Simulation summary

With LDA, we obtain for a neutral interstitial Cu atom in tetragonal B2Te5 [I4/m, no. 87] (28-atom cell, Te-rich) (remark: doubtful: it includes the strain energy of another functional's geometry) a defect formation enthalpy ΔH_f of 0.85 eV.
With PET-OMat-S+D3(BJ) (machine-learned potential), we obtain for a neutral S-on-Sb antisite in triclinic Bi2Sb2STe5 [P-1, no. 2] (30-atom cell, from the pure elements) a defect formation enthalpy ΔH_f of 1.05 eV.
Calculations on a neutral vacant Zn site (site 2 of 4) in rhombohedral ordered Mg0.2Zn0.8O [R3m, no. 160] (30-atom cell, from the pure elements) with PBEsol yield a defect formation enthalpy ΔH_f of 5.52 eV.
With r2SCAN, we obtain for a neutral interstitial O atom in BC8 silicon (32-atom cell, from the pure elements) a defect formation enthalpy ΔH_f of -3.28 eV.
With MACE-MPA-0 (machine-learned potential), we obtain for a neutral vacant Si site in hexagonal molybdenum disilicide (27-atom cell, Si-rich) a defect formation enthalpy ΔH_f of 1.42 eV.
With PBEsol, we obtain for a neutral vacant In site (site 1 of 3) in rhombohedral ordered Ga0.5In1.5O3 [R3, no. 146] (40-atom cell, from the pure elements) a defect formation enthalpy ΔH_f of 8.72 eV.
Calculations on the neutral vacancy in Pt (platinum) (27-atom cell, from the pure elements) with r2SCAN yield a defect formation enthalpy ΔH_f of 0.63 eV. Experimentally, Pt (Fm-3m) has a vacancy formation energy of 1.4 eV (quenched-in resistivity).
Calculations on a neutral Ti interstitial in delta′-dititanium nitride [I41/amd, no. 141] (30-atom cell, N-rich) with SevenNet-l3i5 (machine-learned potential) yield a defect formation enthalpy ΔH_f of 5.55 eV.
With revPBE, we obtain for a neutral vacant Si site (site 2 of 3) in trigonal ordered Si0.5Sn0.5 [P3m1, no. 156] (24-atom cell, Si-rich) (remark: doubtful: it includes the strain energy of another functional's geometry) a defect formation enthalpy ΔH_f of 0.87 eV.
With r2SCAN, we obtain for a neutral interstitial H atom in tetragonal BaSrNb2O6 (barium strontium niobium oxide) [P4/mmm, no. 123] (30-atom cell, from the pure elements) (remark: doubtful: it includes the strain energy of another functional's geometry) a defect formation enthalpy ΔH_f of 1.29 eV.
With PBEsol, we obtain for a neutral vacant Nb site in trigonal NbMoC2 (niobium molybdenum carbide) [P-3m1, no. 164] (36-atom cell, from the pure elements) a defect formation enthalpy ΔH_f of 5.03 eV.
Calculations on a neutral vacant Ga site in orthorhombic InGaAlAs3 (indium gallium aluminum arsenide) [Pmm2, no. 25] (24-atom cell, from the pure elements) with r2SCAN (remark: doubtful: it includes the strain energy of another functional's geometry) yield a defect formation enthalpy ΔH_f of 3.62 eV.
With r2SCAN, we obtain for a neutral vacant Si site (site 2 of 3) in orthorhombic SrSi2 (strontium disilicide) [Pnma, no. 62] (24-atom cell, Si-rich) (remark: doubtful: it includes the strain energy of another functional's geometry) a defect formation enthalpy ΔH_f of 1.25 eV.
Calculations on a neutral vacant Co site in rhombohedral CoNiSi4 (cobalt nickel silicide) [R-3m, no. 166] (24-atom cell, from the pure elements) with LDA yield a defect formation enthalpy ΔH_f of 3.27 eV.
With PET-OMAD-S (machine-learned potential), we obtain for a neutral vacant Ti site (site 1 of 3) in orthorhombic Ti5V3Si8 (titanium vanadium silicide) [Cmmm, no. 65] (32-atom cell, from the pure elements) a defect formation enthalpy ΔH_f of 1.36 eV.
With PBE+D3(BJ), we obtain for a neutral Se interstitial in trigonal Zn6S5Se [P3m1, no. 156] (36-atom cell, from the pure elements) a defect formation enthalpy ΔH_f of 2.68 eV.